When the reaction O(surface) + Cl2(g) → 2 Cl(surface) + 1/2 O2(g) on SrTiO3(001) (tetragonal, TiO2-terminated), starting from the bare surface, with 0.8 O per square nanometre exchanged for 2 Cl apiece (1.21 nm² slab cell) is calculated with RPBE//r2SCAN+rVV10 (remark: not checked against measurements), the mean energy of reaction for building up this coverage from zero is -0.98 eV.

We ran RPBE//r2SCAN+rVV10 on the reaction H2S(g) → S(surface) + H2(g) on tungsten (110) surface, bare before adsorption, with 4.7 × 10¹⁴ S atoms/cm² adsorbed (0.85 nm² slab cell) (remark: r2SCAN+rVV10 missed its lab check) and found that its mean energy of reaction for building up this coverage from zero is -2.57 eV.

We ran r2SCAN+rVV10 on the reaction OH(surface) + HCl(g) → Cl(surface) + H2O(g) on α-quartz SiO2(0001) with 9.7 geminal silanols per nm², after replacing 6.3 OH per nm² by Cl (1.44 nm² cell) (remark: not checked against measurements; a rebuilt layer, which a real surface needn't reach) and found that its mean reaction energy between 3.5 nm⁻² and this coverage is 0.45 eV.

We ran r2SCAN+rVV10 on the reaction N(surface) + 3 HF(g) → 3 F(surface) + NH3(g) on GaN(10-10), initially unterminated, after 1.0 N/nm² were exchanged for 3 F each (0.99 nm² slab cell) (remark: not checked against measurements) and found that its mean energy of reaction for building up this coverage from zero is -4.31 eV.

When the reaction O(g) → O(surface) on (100) face of cubic TaN carrying 20.8 adsorbed oxygen atoms per nm², with no adsorbates beforehand (0.77 nm² slab cell) is calculated with r2SCAN+rVV10 (remark: not checked against measurements; a rebuilt layer, which a real surface needn't reach; r2SCAN+rVV10's magnetism here may be an artefact; the slab may be too thin; the starting surface has a lower form), the mean energy of reaction for building up this coverage from zero is -7.22 eV.

When the reaction H2O(g) → O(surface) + H2(g) on niobium (110) surface, bare before adsorption, with 6.5 × 10¹⁴ O atoms/cm² adsorbed (0.92 nm² slab cell) is calculated with rev-vdW-DF2//r2SCAN+rVV10 (remark: r2SCAN+rVV10 missed its lab check), the mean energy of reaction for building up this coverage from zero is -2.50 eV.

We ran rev-vdW-DF2//r2SCAN+rVV10 on the reaction OH(surface) + HBr(g) → Br(surface) + H2O(g) on hydroxylated MgO(111) with 6.6 of its 13.1 bridging OH groups per nm² replaced by Br (0.92 nm² slab cell) (remark: not checked against measurements; a rebuilt layer, which a real surface needn't reach) and found that its mean energy of reaction for building up this coverage from zero is 0.27 eV and its mean reaction energy between 3.3 nm⁻² and this coverage is 0.60 eV.

We ran r2SCAN+rVV10 on the reaction N(surface) + 3/2 F2(g) → 3 F(surface) + 1/2 N2(g) on ZrN(100), initially unterminated, after 4.8 N/nm² were exchanged for 3 F each (0.84 nm² slab cell) (remark: not checked against measurements; a rebuilt layer, which a real surface needn't reach; its electronic state is in doubt) and found that its mean energy of reaction for building up this coverage from zero is -11.74 eV.

When the reaction 1/2 H2(g) → H(surface) on initially bare Si0.5Ge0.5(100)-p(2×2) with buckled dimers after adsorption of 1.6 H per nm² (1.23 nm² slab cell) is calculated with RPBE//r2SCAN+rVV10 (remark: r2SCAN+rVV10 missed its lab check on metals; one random arrangement of the alloy), the mean energy of reaction for building up this coverage from zero is -0.54 eV.

When the reaction Br(surface) + 1/2 F2(g) → F(surface) + 1/2 Br2(g) on Si(100)-(2×1) passivated with one Br per dimer atom, in which 1.7 Br/nm² have been swapped for F (1.18 nm² slab cell) is calculated with r2SCAN+rVV10 (remark: this method missed its lab check on metals), the mean energy of reaction for building up this coverage from zero is -2.46 eV.

When the reaction 1/2 F2(g) → F(surface) on silver (100) surface, bare before adsorption, with 3.0 × 10¹⁴ F atoms/cm² adsorbed (1.33 nm² slab cell) is calculated with rev-vdW-DF2//r2SCAN+rVV10 (remark: r2SCAN+rVV10 missed its lab check), the mean energy of reaction for building up this coverage from zero is -2.65 eV and the mean reaction energy between 0.8 nm⁻² and this coverage is -2.65 eV.

We ran RPBE//r2SCAN+rVV10 on the reaction 1/2 Br2(g) → Br(surface) on initially adsorbate-free CoSi2(111) with an outermost Si-Co-Si trilayer, bearing 3.6 adsorbed Br atoms per nm² (1.10 nm² slab cell) (remark: not checked against measurements) and found that its mean energy of reaction for building up this coverage from zero is -1.18 eV and its mean reaction energy between 0.9 nm⁻² and this coverage is -1.17 eV.